DFT results

water-solvated [TiCl3(OH)(H2O)2] complex, distorted coordination octahedron, total spin 0
functional: B3LYP-D4/C-PCM with no outer waters
oxygen–hydrogen bond length for the most positive hydrogen: 0.972 Å
vibrational ZPE: 171.1 kJ mol⁻¹
coordination number of titanium: 6